Crystal	Space group	Theory	Remark	Highest Γ-point phonon frequency [cm^-1]	expt.
Ba3VO5	I4/mcm	r2SCAN+U	has imaginary modes; without LO-TO splitting	767	-
Mg3O14P2Pb3Te	P321	DFT (r2SCAN)	without LO-TO splitting	1052	-
S	P3221	r2SCAN+rVV10	without LO-TO splitting	505	S (orthorhombic (rhombic), Fddd): highest zone-centre phonon = 477 cm⁻¹ (100 K, Raman-active Ag internal mode, Raman scattering)
F2GeO4V2	Pnma	r2SCAN+U	without LO-TO splitting	829	-
CaP2Pd2	I4/mmm	DFT (r2SCAN)	without LO-TO splitting	457	-
In2P2O7	P21/c	DFT (r2SCAN)	without LO-TO splitting	1229	-
Cu2MoSe4	I-42m	r2SCAN+rVV10	without LO-TO splitting	337	-
HgCdSe2	Pmn21	r2SCAN+rVV10	without LO-TO splitting	189	-
BiHfO6Ta	P-31c	DFT (r2SCAN)	without LO-TO splitting	730	-
ZnNi9O10	P-1	r2SCAN+U	without LO-TO splitting	547	-
MnO4Sr	P21/c	r2SCAN+U	without LO-TO splitting	941	-
CaAg2GeS4	I222	DFT (r2SCAN)	without LO-TO splitting	386	-